{"compound": "Al(NMe2)3 adsorbed on bare NiAl(110)", "system": "associative (non-dissociative) adsorption at 1.08 nm⁻²", "method": "r2SCAN+rVV10", "min. d(Al–Ni), adsorbate Al to surface Ni [Å]": 2.37, "min. d(N–Al), adsorbate N to surface Al [Å]": 2.04, "largest-magnitude change in Al-N bond length on adsorption (signed) [Å]": 0.211, "largest-magnitude change in C-N bond length on adsorption (signed) [Å]": 0.034, "largest-magnitude change in C-H bond length on adsorption (signed) [Å]": -0.010}